DFT results

EV93 gives orthorhombic Bi3O4S8Sb5 (Imm2) a photon energy at which the absorption coefficient reaches 10 μm⁻¹ of 1.024 eV, a R at 589 nm of 46.07 %, a real part of the complex refractive index at 589 nm of 3.436, an optical extinction coefficient at a wavelength of 589 nm of 2.410, a real part of the complex refractive index at 193 nm of 1.195 and an optical extinction coefficient at a wavelength of 193 nm of 2.077.

r2SCAN gives the (100) facet of tetragonal NiPtRhW (I-4m2) (9.5 Å film) an average distance from each atom to its closest neighbor of 2.572 Å, a z_max − z_min of the slab's atomic positions of 7.724 Å and a shortest interatomic contact of 2.530 Å.

PET-OMAD-S (machine-learned potential) predicts that cubic AuCuHfIn (F-43m) has a K_0 of 133 GPa.

HSE06 gives Hf2Ag5Au3 (Amm2) a theoretical band-gap energy of 0.00 eV.